Simulation summary

tetragonal Fe$_{2}$Pt$_{5}$Ni [I4/mmm], -3.6% (001) biaxial strain, out-of-plane dimension fixed by r2SCAN meta-GGA → density of states within about 0.2 eV of the Fermi level 0.662 states/eV per atom, spin polarisation near the Fermi level -42.07 %, largest spin moment on one atom 3.426 μB, energy relative to the unstrained cell 68.01 meV/atom, mean in-plane stress, positive in tension -23.51 GPa
hexagonal MoHfSi [P$\bar{6}$2m] by BEEF-vdW → density of states within about 0.2 eV of the Fermi level 1.078 states/eV per atom
ZrTa3Si2 [Fmm2] by r2SCAN+SOC → density of states within about 0.2 eV of the Fermi level 0.555 states/eV per atom
monoclinic Zr$_{2}$HfS$_{2}$Se$_{2}$Te$_{2}$ [Cm] by HSE06+D3(BJ) → density of states within about 0.2 eV of the Fermi level 0.045 states/eV per atom
CoCuAl [I4mm] by HSE06 hybrid DFT → density of states within about 0.2 eV of the Fermi level 0.279 states/eV per atom, mean Fermi velocity 7.151 10⁵ m/s
orthorhombic GaMn$_{5}$ [Cmmm] by DFT-LDA → density of states within about 0.2 eV of the Fermi level 1.150 states/eV per atom, spin polarisation near the Fermi level 38.04 %, largest spin moment on one atom 2.414 μB
tetragonal ordered Ba$_{0.5}$Ca$_{1.5}$Zn [P4mm], with the lattice vectors of BaSr$_{3}$Zn$_{2}$ by r2SCAN meta-GGA (remark: doubtful) → density of states within about 0.2 eV of the Fermi level 0.947 states/eV per atom
alpha-FeSi$_{2}$, -2.4% (001) biaxial strain, out-of-plane dimension fixed by HISS → density of states within about 0.2 eV of the Fermi level 0.199 states/eV per atom, mean Fermi velocity 3.844 10⁵ m/s, energy relative to the unstrained cell 24.39 meV/atom, mean in-plane stress, positive in tension -14.63 GPa
TiNi martensite, under uniaxial strain of -2% in the [100] direction by HISS → density of states within about 0.2 eV of the Fermi level 0.216 states/eV per atom, mean Fermi velocity 4.372 10⁵ m/s, energy relative to the unstrained cell 3.177 meV/atom, uniaxial stress, positive in tension -4.240 GPa
Rh3Cu [P4/mmm], on the lattice of Ag3Cu by r2SCAN meta-GGA → density of states within about 0.2 eV of the Fermi level 1.244 states/eV per atom
orthorhombic ZnNi$_{2}$Sc$_{2}$ [Immm] by MS-PBEl → density of states within about 0.2 eV of the Fermi level 0.605 states/eV per atom
RbAg5 [P6/mmm] by r2SCAN meta-GGA (remark: doubtful) → density of states within about 0.2 eV of the Fermi level 0.239 states/eV per atom